{"formula": "free-standing Hf₀.₅Zr₀.₅O₂ slab (parent phase: polar orthorhombic Pca21, orientation: (100), cation layers: 4)", "case": "unpassivated surfaces, lateral cell optimized, polar direction c, Hf and Zr ordered in alternate layers, areas and face polarities refer to the film as cut", "xc": "r²SCAN+rVV10", "remark": "not checked against measurements; the film left that phase as it relaxed, and what it became depends on the search", "mean bond length of O bound to 2 cations (at the polarization's positive face) [Å]": 1.97, "mean Bader charge of O bound to 2 cations (at the polarization's positive face) [e]": -1.24, "mean bond length of O bound to 4 cations (at the polarization's positive face) [Å]": 2.21, "mean Bader charge of O bound to 4 cations (at the polarization's positive face) [e]": -1.37}
{"formula": "free-standing ZrO₂ slab (parent phase: polar orthorhombic Pca21, orientation: (101), cation layers: 8)", "case": "polar axis: c, biaxial strain: -1.5%, adsorbates per 36 Å² cell: 1 OH⁻ (positive face) + 1 H⁺ (negative face)", "xc": "r²SCAN+rVV10", "remark": "not checked against measurements", "mean bond length of O bound to 2 cations (at the polarization's negative face) [Å]": 1.98, "mean Bader charge of O bound to 2 cations (at the polarization's negative face) [e]": -1.25, "mean bond length of O bound to 3 cations (at the polarization's negative face) [Å]": 2.14, "mean Bader charge of O bound to 3 cations (at the polarization's negative face) [e]": -1.32, "mean bond length of OH bound to 2 cations (at the polarization's negative face) [Å]": 2.23, "mean Bader charge of OH bound to 2 cations (at the polarization's negative face) [e]": -0.71}
{"formula": "freestanding HfO₂ membrane with (111) faces and 5 cation layers, derived from the centrosymmetric Pbcn polymorph", "case": "hkl for a 4.9 × 5.7 × 5.2 Å cell, adsorbate-free, in-plane cell optimized, areas quoted as cleaved", "xc": "r²SCAN+rVV10", "remark": "not checked against measurements; the film left that phase as it relaxed, and what it became depends on the search", "mean bond length of O bound to 2 cations (at the surface) [Å]": 1.98, "mean Bader charge of O bound to 2 cations (at the surface) [e]": -1.26, "mean bond length of O bound to 3 cations (at the surface) [Å]": 2.13, "mean Bader charge of O bound to 3 cations (at the surface) [e]": -1.33, "mean bond length of O bound to 4 cations (at the surface) [Å]": 2.19, "mean Bader charge of O bound to 4 cations (at the surface) [e]": -1.34}
{"formula": "unsupported (110) slab of rutile TiO₂ (space group P42/mnm) containing 4 cation layers", "case": "pristine surface", "xc": "r²SCAN+rVV10", "remark": "not checked against measurements", "mean bond length of O bound to 2 cations (at the surface) [Å]": 1.81, "mean Bader charge of O bound to 2 cations (at the surface) [e]": -1.02, "mean bond length of O bound to 3 cations (at the surface) [Å]": 1.97, "mean Bader charge of O bound to 3 cations (at the surface) [e]": -1.21}